Simulation summary

| formula | symmetry | functional | result |
|---|---|---|---|
| Ca2MnS3 | Pnma | r2SCAN shifted to the HSE06 gap | refractive index at 589 nm (along a) 2.39; refractive index at 589 nm (along b) 2.39; refractive index at 589 nm (along c) 2.37 |
| magnesium chromium vanadium sulfide Mg2CrV3S8 | No. 166 | r2SCAN shifted to the HSE06 gap | refractive index at 589 nm (across c) 3.29; refractive index at 589 nm (along c) 2.81 |
| potassium plutonium fluoride K2PuF6 | No. 71 | r2SCAN shifted to the HSE06 gap | refractive index at 589 nm (along a) 1.49; refractive index at 589 nm (along b) 1.51; refractive index at 589 nm (along c) 1.51 |
| sodium aluminum vanadium fluoride Na2AlVF7 | No. 74 | r2SCAN+U shifted to the HSE06 gap | refractive index at 589 nm (along a) 1.43; refractive index at 589 nm (along b) 1.41; refractive index at 589 nm (along c) 1.41 |
| BaAs2F8 | No. 12 | r2SCAN+rVV10 shifted to the HSE06 gap | refractive index at 589 nm (at 26° from c) 1.59; refractive index at 589 nm (along b) 1.63; refractive index at 589 nm (at 19° from a) 1.69 |
| potassium iron sulfide KFe2S2 | No. 139 | r2SCAN shifted to the HSE06 gap | refractive index at 589 nm (across c) 1.94; refractive index at 589 nm (along c) 2.65 |
| C16H16ClNO2 | P-1 | r2SCAN+rVV10 shifted to the HSE06 gap | refractive index at 589 nm (nearly perpendicular to the ac plane) 1.62; refractive index at 589 nm (at 14° from a) 1.83; refractive index at 589 nm (at 12° from c) 2.08 |
| strontium copper tantalum oxide Sr2CuTaO6 | No. 12 | r2SCAN shifted to the HSE06 gap | refractive index at 589 nm (nearly perpendicular to the bc plane) 2.21; refractive index at 589 nm (along b) 3.60; refractive index at 589 nm (at 10° from c) 3.73 |
| ordered Mg0.5Zn0.5O | No. 166 | r2SCAN shifted to the HSE06 gap | refractive index at 589 nm (across c) 1.87; refractive index at 589 nm (along c) 1.88 |
| Pa2SeCl8 | No. 12 | r2SCAN+rVV10 shifted to the HSE06 gap | refractive index at 589 nm (at 24° from a) 1.92; refractive index at 589 nm (along b) 1.99; refractive index at 589 nm (at 18° from c) 2.37 |
| Nd2NiMnO6 double perovskite | - | r2SCAN+U shifted to the HSE06 gap | refractive index at 589 nm (at 24° from c) 2.46; refractive index at 589 nm (along b) 2.49; refractive index at 589 nm (at 11° from a) 2.50 |
| LiIn2AsSe2 | I-4m2 | r2SCAN+rVV10 shifted to the HSE06 gap | refractive index at 589 nm (across c) 2.97; refractive index at 589 nm (along c) 2.96 |
| nickel vanadium oxide NiV2O6 | No. 162 | r2SCAN+U shifted to the HSE06 gap | refractive index at 589 nm (across c) 3.43; refractive index at 589 nm (along c) 3.00 |
| SrTiOsO6 | C2 | r2SCAN shifted to the HSE06 gap | refractive index at 589 nm (perpendicular to the bc plane) 2.09; refractive index at 589 nm (along b) 2.25; refractive index at 589 nm (along c) 2.39 |
| samarium uranium nitride Sm2UN4 | No. 55 | r2SCAN shifted to the HSE06 gap | refractive index at 589 nm (along a) 2.96; refractive index at 589 nm (along b) 2.98; refractive index at 589 nm (along c) 2.92 |
| titanium oxide Ti5O8 | No. 1 | r2SCAN+U shifted to the HSE06 gap | refractive index at 589 nm (at 21° from c) 2.61; refractive index at 589 nm (at 47° from a) 3.09; refractive index at 589 nm (at 52° from a) 3.16 |
| Na2TiCl6 | R-3 | r2SCAN+rVV10 shifted to the HSE06 gap | refractive index at 589 nm (across c) 1.98; refractive index at 589 nm (along c) 1.99 |
| calcium indium oxide CaIn2O4 | No. 62 | r2SCAN shifted to the HSE06 gap | refractive index at 589 nm (along a) 2.00; refractive index at 589 nm (along b) 2.03; refractive index at 589 nm (along c) 2.02 |
| gallium sulfide Ga2S3 | No. 109 | r2SCAN+rVV10 shifted to the HSE06 gap | refractive index at 589 nm (across c) 2.30; refractive index at 589 nm (along c) 2.31 |
| LaI2F | No. 194 | r2SCAN shifted to the HSE06 gap + spin-orbit coupling | refractive index at 589 nm (across c) 2.14; refractive index at 589 nm (along c) 2.21 |
| sodium cerium actinium sulfide Na3Ce2AcS6 | No. 12 | r2SCAN+rVV10 shifted to the HSE06 gap | refractive index at 589 nm (perpendicular to the ab plane) 2.04; refractive index at 589 nm (along b) 2.15; refractive index at 589 nm (along a) 2.16 |
| cesium copper iron bromide CsCuFe2Br8 | No. 12 | r2SCAN+U+rVV10 shifted to the HSE06 gap | refractive index at 589 nm (at 28° from c) 2.22; refractive index at 589 nm (along b) 3.02; refractive index at 589 nm (at 39° from a) 3.10 |
| actinium palladium oxide Ac4PdO7 | No. 12 | r2SCAN shifted to the HSE06 gap | refractive index at 589 nm (at 63° from c) 2.06; refractive index at 589 nm (along b) 2.25; refractive index at 589 nm (at 21° from a) 2.33 |
| K2TeBr2Cl4 | No. 87 | r2SCAN+rVV10 shifted to the HSE06 gap | refractive index at 589 nm (across c) 2.12; refractive index at 589 nm (along c) 2.36 |